Simulation summary

* ordered In0.75Al0.25As (P-43m), substitutional chromium on the aluminum site, atomically ordered alloy: DD-RSH-CAM distance between Cr and its nearest neighbor As in the +1 charge state 2.48 Å, Δr(Cr) from the lattice site, q = +1 0.05 Å, distance between Cr and its nearest neighbor As in the 0 charge state 2.50 Å, Δr(Cr) from the lattice site, q = 0 0.13 Å, distance between Cr and its nearest neighbor As in the -1 charge state 2.54 Å, Δr(Cr) from the lattice site, q = -1 0.00 Å